Compound; Theory; Remark; E_ads (free-atom reference) after it has entered or rearranged the surface [eV]
single W adatom on Al(111) with Ge in a quarter of its top layer; r²SCAN+rVV10; "this method missed its lab check on metal adatoms; functionals disagree on its spin; the added element's arrangement is assumed; one such structure, met by chance"; -7.847
a single Fe adatom on Si(111), with one Cl on each top Si atom; r²SCAN+rVV10; "this method missed its lab check on metal adatoms; one such structure, met by chance"; -3.247